Computed values

Task: estimate the Stillinger-Weber (force field) result for a 2D sheet of ordered WTe₀.₂₅Se₁.₇₅ (remark: doubtful: the cell and its end members may not have kept one structure).
Answer: energy of mixing from WTe2 and WSe2 as such sheets 11.39 meV/atom